DFT results

Q: What does CCSD(T)//PBE0-D3(BJ) give for the gas-phase reaction Pt(acac)2 → Pt(acac)(CH3) + CH3C(O)CHCO (acac: acetylacetonate) (remark: the same calculation in ωB97M-V missed its lab check on main-group barriers; the saddle lies below the separated products; a bond opens before this saddle, over an unknown barrier)?
A: The transition-state enthalpy relative to reactants at 298 K, one step is 186.3 kJ mol⁻¹.

Q: What does r²SCAN-D4//PBE0-D3(BJ) give for the gas-phase reaction YH3 + NH3 → YH2(NH2) + H2 (remark: not checked against measurements; the reactants first form a complex; the barrier from the reactants' complex may be much higher)?
A: The ΔH‡ (298 K), one step, relative to separated reactants is -96.2 kJ mol⁻¹.

Q: What does rev-vdW-DF2//PBE0-D3(BJ) give for the gas-phase reaction Sc(N(CH3)2)3 → ScH(N(CH3)2)2 + CH3NCH2 (remark: the same calculation in ωB97M-V missed its lab check on main-group barriers; the saddle lies below the separated products)?
A: The transition-state enthalpy relative to reactants at 298 K, one step is 96.2 kJ mol⁻¹.

Task: estimate the PW6B95-D3(BJ)//ωB97X-D3(BJ) result for CH4 oxidative addition at the (acac)Rh fragment to form (acac)RhH(CH3) in the gas phase (acac: acetylacetonate) (remark: the same calculation in ωB97M-V missed its lab check on activation energies; a ground state's spin is unsure).
Answer: activation enthalpy at 298 K relative to the separated reactants on the triplet surface 27.5 kJ mol⁻¹

Task: estimate the rev-vdW-DF2//PBE0-D3(BJ) result for the gas-phase reaction Si(CH3)3(OC(CF3)(CHC(CF3)(O))) → Si(CH3)3(OH) + CF3CCC(CF3)O (remark: the same calculation in ωB97M-V missed its lab check on main-group barriers).
Answer: transition-state enthalpy relative to reactants at 298 K, one step 285.3 kJ mol⁻¹

Task: estimate the ωB97M-V//ωB97X-D3(BJ) result for the protonolysis reaction Ga(C2H5)3(g) + HI(g) → Ga(C2H5)2I(g) + C2H6(g) (remark: this method missed its lab check on activation energies).
Answer: enthalpy of the singlet transition state relative to the separated reactants at 298 K 8.9 kJ mol⁻¹

Q: What does r²SCAN-D4//PBE0-D3(BJ) give for the gas-phase reaction Si(OH)(OtBu)3 + NH3 → Si(NH2)(OH)(OtBu)2 + tBuOH (remark: not checked against measurements; the barrier from the reactants' complex may be much higher)?
A: The ΔH‡ (298 K), one step, relative to separated reactants is 119.1 kJ mol⁻¹.

Q: What does PBE0-D3(BJ)//ωB97X-D3(BJ) give for the gas-phase reaction MoOF4 + Si(NH2)4 → MoO(NHSi(NH2)3)F3 + HF (second reactant: a molecular model of an amino group; surface modeled: silicon nitride) (remark: not checked against measurements; part of the path wasn't followed, so the barrier may be higher)?
A: The enthalpy of the singlet transition state relative to the separated reactants at 298 K is 13.6 kJ mol⁻¹.

Task: estimate the CCSD(T)//PBE0-D3(BJ) result for the gas-phase reaction SiH3(NEt2) → SiH(NEt2) + H2 (remark: the same calculation in ωB97M-V missed its lab check).
Answer: HTS − H_reactants at 298 K, single step 252.6 kJ mol⁻¹

Task: estimate the PBE0-D3(BJ) result for the gas-phase reaction BH2(OEt) → BH + EtOH (remark: not checked against measurements; the saddle lies below the separated products).
Answer: HTS − H_reactants at 298 K, single step 453.1 kJ mol⁻¹ and entropy of activation at 298 K and 1 bar (one step) 6 J/(mol K)

Q: What does ωB97M-V//PBE0-D3(BJ) give for the gas-phase reaction AlCl2(StBu) → AlCl2(SH) + Me2C=CH2 (remark: not checked against measurements)?
A: The HTS − H_reactants at 298 K, single step is 198.7 kJ mol⁻¹, the Gibbs free energy of activation at 298 K and 1 bar (one step) is 191 kJ mol⁻¹, the Gibbs free energy of activation at 500 K and 1 bar (one step) is 186 kJ mol⁻¹ and the Gibbs free energy of activation at 700 K and 1 bar (one step) is 182 kJ mol⁻¹.

Q: What does ωB97M(2)//PBE0-D3(BJ) give for the gas-phase reaction S(OtBu)2 → S(OH)(OtBu) + Me2C=CH2 (remark: not checked against measurements)?
A: The HTS − H_reactants at 298 K, single step is 221.0 kJ mol⁻¹.